Calculated properties

Within TASK, an N vacancy close to the Si₃N₄/Al₀.₂₅Ga₀.₇₅N interface for the two polar orientations of Al₀.₂₅Ga₀.₇₅N (depth 3.9 Å in Al₀.₂₅Ga₀.₇₅N from interface 1 between metal-polar (0001) Al₀.₂₅Ga₀.₇₅N and Si₃N₄) (remark: one site in one model; shallow levels aren't counted) is found to have a stable defect charge at E_F − E_V = 0, with E_V that of Al₀.₂₅Ga₀.₇₅N of 3 e and a thermodynamically stable charge state at E_F = E_CBM in Al₀.₂₅Ga₀.₇₅N of -1 e.